SCAN run on In2Al [P4/mmm] finished: calculated VBM–CBM gap = 0.00 eV
HSE06 run on Co2Fe3 [C2/m], biaxially strained by +2.4% in the (001) plane finished: DOS within ~0.2 eV of E_F = 0.249 states/eV per atom, spin polarisation of the electronic states near the Fermi level = -9.76 %, maximum local spin moment = 3.147 μ_B, energy relative to the unstrained structure = 14.27 meV/atom, mean in-plane stress (negative in compression) = 7.803 GPa
r2SCAN run on Ag4Ge2S2Te3Se [P1] finished: compression modulus = 46 GPa
HSE06 run on Be2Cd3S3Se2 [R3m] finished: calculated VBM–CBM gap = 1.68 eV
LAK run on BaMnWO6 [P312], +1% uniaxial strain along [11-20] finished: net spin moment = 0.33 Bohr magnetons per atom
PBEsol run on W2IrPt [Pmmm] finished: intrinsic resistivity at 300 K = 17.8 micro-ohm cm
PBEsol run on LaNi3Ag2 [Cmmm] finished: lowest optical phonon frequency at Γ (imaginary shown as negative) = 70.01 cm⁻¹, electron-phonon coupling constant λ = 0.192, electron mean free path (EMFP) at 300 K = 8.533 nm
HLE17 run on BaSr2CaO4 [P4/mmm] finished: m_e* = 0.65 m_e